chlorinated ($\bar{1}$11) surface of monoclinic HfO$_2$ with terminal and bridging Cl coverages of 2.3 and 6.9 nm⁻², respectively, Mo(CO)6 adsorbed, 1.31 nm² cell, gas at 10 Pa by transition-state theory on ωB97M-V//r2SCAN+rVV10 (remark: not checked against measurements; includes the strain of a crowded layer) → log10 θ$_{mol}$,eq (fractional, non-reactive) at 250 °C -8.4
clean W(110), (cyclopentadienyl)tris(dimethylamido)hafnium adsorbed on a full inhibitor layer of hexanethiol (bound by HexSH → C6H13S* + ½ H2; 6.1 per nm²), 1.48 nm² cell, gas at 10 Pa by transition-state theory on rev-vdW-DF2//r2SCAN+rVV10 (remark: not checked against measurements; with estimated vibrations) → log10 θ$_{mol}$,eq (fractional, non-reactive) at 250 °C -11.3
clean (100) surface of TiN, tricarbonyl(cycloheptatriene)molybdenum adsorbed on a full inhibitor layer of aniline (bound by aniline → C6H6N* + ½ H2; 4.5 per nm²), 1.78 nm² cell, gas at 10 Pa by transition-state theory on optB88-vdW//r2SCAN+rVV10 (remark: not checked against measurements; with estimated vibrations) → log10 θ$_{mol}$,eq (fractional, non-reactive) at 250 °C -8.7